Simulation summary

r2SCAN meta-GGA predicts that Hf3Cu2Ga4 (Cm) has a shear modulus of 74.2 GPa and a Young modulus of 189 GPa. r²SCAN+rVV10 predicts that Cd2Pb2As3P (C2) has a shear modulus of 22 GPa and a Young modulus of 58 GPa. r2SCAN meta-GGA predicts that SrInAl (C2/m) has a shear modulus of 30 GPa and a Young modulus of 73 GPa. r2SCAN meta-GGA gives Ba6N3Br2F (P-3m1) a shear modulus of 21 GPa and a Young modulus of 54 GPa. r2SCAN meta-GGA predicts that Ti3SbN (Cmcm) has a shear modulus of 62.9 GPa and a Young modulus of 166 GPa. r2SCAN meta-GGA predicts that Ga8As7N (F-43m) has a shear modulus of 47 GPa and a Young modulus of 117 GPa. r²SCAN+rVV10 predicts that TiTaTe4 (P-3m1) has a shear modulus of 23 GPa and a Young modulus of 55 GPa. r2SCAN meta-GGA gives CoAsP (P21/c) a shear modulus of 122 GPa and a Young modulus of 292 GPa. r2SCAN meta-GGA gives In6WO12 (R-3) (nonmagnetic calculation) a shear modulus of 69.6 GPa and a Young modulus of 184 GPa. r2SCAN meta-GGA predicts that Ti3Nb2Ge3 (P6_3/mcm) has a shear modulus of 67 GPa and a Young modulus of 175 GPa. r²SCAN+rVV10 gives selenium(IV) oxide (P4_2/mbc) a shear modulus of 15 GPa and a Young modulus of 38 GPa. r²SCAN+rVV10 predicts that 2H-molybdenum ditelluride (P6_3/mmc) has a shear modulus of 30 GPa and a Young modulus of 71 GPa.